a-Si3N4 slab terminated by NH2 (4.3 nm⁻²) and NH (4.3 nm⁻²), reaction N-H* + Hf(NEtMe)4 → N-Hf(NEtMe)3* + HNEtMe (Hf(NEtMe)4 = tetrakis(ethylmethylamido)hafnium) at a full inhibitor layer of acetic acid (bound by AcOH + NH2* → C2H3O2* + NH3; 4.3 per nm²), less one molecule per cell,, 10 Pa gas pressure, 1.16 nm² cell / transition-state theory on r²SCAN+rVV10 (remark: not checked against measurements; crowded by its periodic images; its edge-sharing tetrahedra may be unusually reactive; one patch of a glass that a learned potential made; the slab has a lower form; with estimated vibrations) / log10(r_net / s⁻¹) per site at 150 °C, competing reactions neglected: -6.4 / log10(r_net / s⁻¹) per site at 250 °C, competing reactions neglected: -6.2 / log10(r_net / s⁻¹) per site at 350 °C, competing reactions neglected: -6.1
amorphous Al2O3 with 7.2 OH/nm², reaction O-H* + AlMe2(OiPr) → O-AlMe2* + iPrOH (AlMe2(OiPr) = isopropoxodimethylaluminium) at a full inhibitor layer of aniline (bound by aniline + OH* → C6H6N* + H2O; 4.5 per nm²), 10 Pa gas pressure, 1.11 nm² cell / transition-state theory on optB88-vdW//r²SCAN+rVV10 (remark: not checked against measurements; a higher saddle may lie on the way; one patch of a glass that a learned potential made; the slab has a lower form; with estimated vibrations) / log10(r_net / s⁻¹) per site at 150 °C, competing reactions neglected: -32.0 / log10(r_net / s⁻¹) per site at 250 °C, competing reactions neglected: -26.4 / log10(r_net / s⁻¹) per site at 350 °C, competing reactions neglected: -22.5
methylated amorphous SiO2 (a model of SiOCH), with 2.8 Si-CH3 and 1.4 OH per nm², reaction O-H* + Ru(tmm)(CO)3 → O-Ru(CO)3(tmm·H)* (Ru(tmm)(CO)3 = tricarbonyl(trimethylenemethane)ruthenium) at a full inhibitor layer of (dimethylamino)dimethyl(3,3,3-trifluoropropyl)silane (bound by SiMe2(C2H4CF3)(NMe2) + H* → SiC5H10F3* + C2H7N; 0.7 per nm²), 1.45 nm² cell, gas at 10 Pa / transition-state theory on HSE06-D3(BJ)//r²SCAN+rVV10 (remark: not checked against measurements; an unconfirmed saddle; includes a rearrangement of the surface; one patch of a glass that a learned potential made; the product can fall back, so it assumes a further step that takes 1 s; the slab may have a lower form; with estimated vibrations) / log10(r_net / s⁻¹) per site at 150 °C, competing reactions neglected: -21.8 / log10(r_net / s⁻¹) per site at 250 °C, competing reactions neglected: -20.3 / log10(r_net / s⁻¹) per site at 350 °C, competing reactions neglected: -19.3
monoclinic ZrO2(-111), hydroxylated (4.5 bridging OH per nm²), reaction Ru(tmm)(CO)3 → RuC7H6O3* (in which its C bonds to the surface's O; Ru(tmm)(CO)3 = tricarbonyl(trimethylenemethane)ruthenium), 10 Pa gas pressure, 1.33 nm² cell / transition-state theory on HSE06-D3(BJ)//r²SCAN+rVV10 (remark: r2SCAN+rVV10 missed its lab check on sticking probabilities; the product can fall back, so it assumes a further step that takes 1 s; with estimated vibrations) / log10(r_net / s⁻¹) per site at 150 °C, competing reactions neglected: -4.4 / log10(r_net / s⁻¹) per site at 250 °C, competing reactions neglected: -6.3 / log10(r_net / s⁻¹) per site at 350 °C, competing reactions neglected: -7.6 / log10(r_net / s⁻¹) per site at 450 °C, competing reactions neglected: -8.4
bare Mo(110) surface, reaction [C4H7O]* + Hf(NMe2)4 → NMe2* + [C4H7O]Hf(NMe2)3* (Hf(NMe2)4 = tetrakis(dimethylamido)hafnium) at a full inhibitor layer of butanal (bound by butanal → C4H7O* + ½ H2; 5.9 per nm²), less one molecule per cell,, 10 Pa gas pressure, 1.54 nm² cell / transition-state theory on rev-vdW-DF2//r²SCAN+rVV10 (remark: not checked against measurements; from a constrained structure, not a true saddle; the final products' energy is unknown; with estimated vibrations) / log10(r_net / s⁻¹) per site at 150 °C, competing reactions neglected: -49.0 / log10(r_net / s⁻¹) per site at 250 °C, competing reactions neglected: -40.9 / log10(r_net / s⁻¹) per site at 350 °C, competing reactions neglected: -35.3
amorphous HfO2 with 6.7 OH/nm², reaction [C4H9S]* + HfCl4 → Cl* + [C4H9S]HfCl3 at a full inhibitor layer of butanethiol (bound by BuSH + OH* → C4H9S* + H2O; 3.3 per nm²), 10 Pa gas pressure, 1.19 nm² cell / transition-state theory on ωB97M-V//r²SCAN+rVV10 (remark: not checked against measurements; from a constrained structure, not a true saddle; one patch of a glass that a learned potential made; the products lie above the transition state; with estimated vibrations) / log10(r_net / s⁻¹) per site at 150 °C, competing reactions neglected: -4.3 / log10(r_net / s⁻¹) per site at 250 °C, competing reactions neglected: 0.4 / log10(r_net / s⁻¹) per site at 350 °C, competing reactions neglected: 2.7
bare Cu(111) surface, reaction Ru(tmm)(CO)3 → Ru(CO)3* + tmm* (Ru(tmm)(CO)3 = tricarbonyl(trimethylenemethane)ruthenium) at a full inhibitor layer of aniline (bound by aniline → C6H6N* + ½ H2; 5.4 per nm²), less one molecule per cell,, 10 Pa gas pressure, 1.48 nm² cell / transition-state theory on rev-vdW-DF2//r²SCAN+rVV10 (remark: not checked against measurements; the product can fall back, so it assumes a further step that takes 1 s; the top may be a constrained point on the way into the layer; with estimated vibrations) / log10(r_net / s⁻¹) per site at 150 °C, competing reactions neglected: -33.7 / log10(r_net / s⁻¹) per site at 250 °C, competing reactions neglected: -29.8 / log10(r_net / s⁻¹) per site at 350 °C, competing reactions neglected: -27.1
bare Ru(0001) surface, reaction Hf(OtBu)4 → Hf(OtBu)3* + OtBu* (Hf(OtBu)4 = tetrakis(tert-butoxo)hafnium) at a full inhibitor layer of 3-hexyne (bound by hexyne → C6H9* + ½ H2; 3.2 per nm²), less one molecule per cell,, 10 Pa gas pressure, 1.57 nm² cell / transition-state theory on optB88-vdW//r²SCAN+rVV10 (remark: not checked against measurements; from a constrained structure, not a true saddle; the final products' energy is unknown; the inhibitors move aside, over an unknown barrier; with estimated vibrations) / log10(r_net / s⁻¹) per site at 150 °C, competing reactions neglected: -31.0 / log10(r_net / s⁻¹) per site at 250 °C, competing reactions neglected: -26.1 / log10(r_net / s⁻¹) per site at 350 °C, competing reactions neglected: -22.7
bare W(110), reaction [S]* + AlCl3 → Cl* + [S]AlCl2* at a full inhibitor layer of butanethiol (bound by BuSH → C4H9* + S* + ½ H2; 2.7 per nm²), 1.48 nm² cell, gas at 10 Pa / transition-state theory on rev-vdW-DF2//r²SCAN+rVV10 (remark: not checked against measurements; an unconfirmed saddle; the product can fall back, so it assumes a further step that takes 1 s; with estimated vibrations) / log10(r_net / s⁻¹) per site at 150 °C, competing reactions neglected: -11.9 / log10(r_net / s⁻¹) per site at 250 °C, competing reactions neglected: -9.6 / log10(r_net / s⁻¹) per site at 350 °C, competing reactions neglected: -8.2
clean TiN(100) surface, reaction Ru(PhEt)(Et-chd) → Ru(PhEt)* + Et-chd* (Ru(PhEt)(Et-chd) = (1-ethyl-1,4-cyclohexadiene)(ethylbenzene)ruthenium) at a full inhibitor layer of acetylacetone (enol) (bound by Hacac → C5H7O2* + ½ H2; 3.4 per nm²), 10 Pa gas pressure, 1.78 nm² cell / transition-state theory on r²SCAN+rVV10 (remark: not checked against measurements; a surface atom is drawn up, over an unknown barrier; from a constrained structure, not a true saddle; its electronic state is in doubt; the final products' energy is unknown; with estimated vibrations) / log10(r_net / s⁻¹) per site at 150 °C, competing reactions neglected: -75.5 / log10(r_net / s⁻¹) per site at 250 °C, competing reactions neglected: -61.3 / log10(r_net / s⁻¹) per site at 350 °C, competing reactions neglected: -51.7
bare Co(0001) surface, reaction [C4H9S]* + Hf(NMe2)4 → NMe2* + [C4H9S]Hf(NMe2)3 (Hf(NMe2)4 = tetrakis(dimethylamido)hafnium) at a full inhibitor layer of butanethiol (bound by BuSH → C4H9S* + ½ H2; 6.1 per nm²), 10 Pa gas pressure, 1.47 nm² cell / transition-state theory on optB88-vdW//r²SCAN+rVV10 (remark: not checked against measurements; a surface atom is drawn up, over an unknown barrier; an inhibitor lifts off the surface, over an unknown barrier; from a constrained structure, not a true saddle; the final products' energy is unknown; with estimated vibrations) / log10(r_net / s⁻¹) per site at 150 °C, competing reactions neglected: -50.9 / log10(r_net / s⁻¹) per site at 250 °C, competing reactions neglected: -42.2 / log10(r_net / s⁻¹) per site at 350 °C, competing reactions neglected: -36.3
amorphous MoO3 with 4.1 OH per nm² (a model of molybdenum's native oxide), reaction O-H* + Ru(tmm)(CO)3 → O-Ru(CO)3(tmm·H)* (Ru(tmm)(CO)3 = tricarbonyl(trimethylenemethane)ruthenium) at a full inhibitor layer of acetic acid (bound by AcOH + OH* → C2H3O2* + H2O; 4.1 per nm²), less one molecule per cell,, 1.46 nm² cell, gas at 10 Pa / transition-state theory on HSE06-D3(BJ)//r²SCAN+rVV10 (remark: not checked against measurements; a structure isn't fully relaxed; from a constrained structure, not a true saddle; one patch of a glass that a learned potential made; the product can fall back, so it assumes a further step that takes 1 s; the reference layer relaxed to a lower form; with estimated vibrations) / log10(r_net / s⁻¹) per site at 150 °C, competing reactions neglected: -6.8 / log10(r_net / s⁻¹) per site at 250 °C, competing reactions neglected: -7.3 / log10(r_net / s⁻¹) per site at 350 °C, competing reactions neglected: -8.2
O-bound Ru(CO)3(TMM·H) complex from the reaction of Ru(TMM)(CO)3 (TMM = trimethylenemethane) with surface O-H on amorphous Ta2O5 having 4.7 OH per nm², reaction Ru(CO)3(tmm·H)* + H2 → RuH(CO)3* + tmm·H2, 10 Pa gas pressure, 1.27 nm² cell / transition-state theory on r²SCAN+rVV10 (remark: not checked against measurements; one patch of a glass that a learned potential made; the slab has a lower form; with estimated vibrations) / log10(r_net / s⁻¹) per site at 150 °C, competing reactions neglected: -10.2 / log10(r_net / s⁻¹) per site at 250 °C, competing reactions neglected: -7.7 / log10(r_net / s⁻¹) per site at 350 °C, competing reactions neglected: -6.0 / log10(r_net / s⁻¹) per site at 450 °C, competing reactions neglected: -4.8
Si(100)-p(2×2) (bare surface, buckled dimers), reaction SiCl4 → SiCl3* + Cl*, 10 Pa gas pressure, 1.18 nm² cell / transition-state theory on rev-vdW-DF2//r²SCAN+rVV10 (remark: this method missed its lab check on sticking probabilities; a by-product's leaving isn't counted; a lower path may exist; the path was followed in a higher electronic state; with estimated vibrations) / log10(r_net / s⁻¹) per site at 150 °C, competing reactions neglected: 1.0 / log10(r_net / s⁻¹) per site at 250 °C, competing reactions neglected: 1.0 / log10(r_net / s⁻¹) per site at 350 °C, competing reactions neglected: 1.0 / log10(r_net / s⁻¹) per site at 450 °C, competing reactions neglected: 1.0
bare Pt(111) surface, reaction HfCpCl3 → C5H4Cl3Hf* + H* (by C-H scission; HfCpCl3 = trichloro(cyclopentadienyl)hafnium), 10 Pa gas pressure, 1.07 nm² cell / transition-state theory on optB88-vdW//r²SCAN+rVV10 (remark: r2SCAN+rVV10 missed its lab check on sticking probabilities; assumes that the H is carried off; its electronic state is in doubt; with estimated vibrations) / log10(r_net / s⁻¹) per site at 150 °C, competing reactions neglected: 3.8 / log10(r_net / s⁻¹) per site at 250 °C, competing reactions neglected: 4.0 / log10(r_net / s⁻¹) per site at 350 °C, competing reactions neglected: 3.6 / log10(r_net / s⁻¹) per site at 450 °C, competing reactions neglected: 3.0
unpassivated (010)-oriented NiSi (Pnma axes, with b the smallest lattice constant), reaction HfCl4 → HfCl3* + Cl* at a full inhibitor layer of butanethiol (bound by BuSH → C4H9S* + H*; 4.4 per nm²), less one molecule per cell,, 10 Pa gas pressure, 1.13 nm² cell / transition-state theory on optB88-vdW//r²SCAN+rVV10 (remark: not checked against measurements; a higher saddle may lie on the way; other bonds change too; the product can fall back, so it assumes a further step that takes 1 s; the reference layer relaxed to a lower form; the slab has a lower form; with estimated vibrations) / log10(r_net / s⁻¹) per site at 150 °C, competing reactions neglected: -6.8 / log10(r_net / s⁻¹) per site at 250 °C, competing reactions neglected: -6.9 / log10(r_net / s⁻¹) per site at 350 °C, competing reactions neglected: -7.8
amorphous TiO2 with 4.1 OH/nm², reaction O-H* + MoO2Cl2 → O-MoO2Cl* + HCl at a full inhibitor layer of bis(dimethylamino)dimethylsilane (bound by SiMe2(NMe2)2 + H* → SiC4H12N* + C2H7N; 2.0 per nm²), less one molecule per cell,, 10 Pa gas pressure, 1.46 nm² cell / transition-state theory on HSE06-D3(BJ)//r²SCAN+rVV10 (remark: not checked against measurements; one patch of a glass that a learned potential made; with estimated vibrations) / log10(r_net / s⁻¹) per site at 250 °C, competing reactions neglected: 3.1 / log10(r_net / s⁻¹) per site at 400 °C, competing reactions neglected: 2.4 / log10(r_net / s⁻¹) per site at 550 °C, competing reactions neglected: 1.9
amorphous WO3 with 4.1 OH/nm² (model of the native oxide on W), reaction RuCpEt(CO)2 → Ru(C5H5)Et(CO)* + CO (RuCpEt(CO)2 = dicarbonyl(cyclopentadienyl)(ethyl)ruthenium), 10 Pa gas pressure, 1.46 nm² cell / transition-state theory on HSE06-D3(BJ)//r²SCAN+rVV10 (remark: r2SCAN+rVV10 missed its lab check on sticking probabilities; its electronic state is in doubt; may be too low, as electrons probably enter the slab's coarsely sampled conduction band; one patch of a glass that a learned potential made; with estimated vibrations) / log10(r_net / s⁻¹) per site at 150 °C, competing reactions neglected: -17.7 / log10(r_net / s⁻¹) per site at 250 °C, competing reactions neglected: -14.5 / log10(r_net / s⁻¹) per site at 350 °C, competing reactions neglected: -12.3 / log10(r_net / s⁻¹) per site at 450 °C, competing reactions neglected: -10.7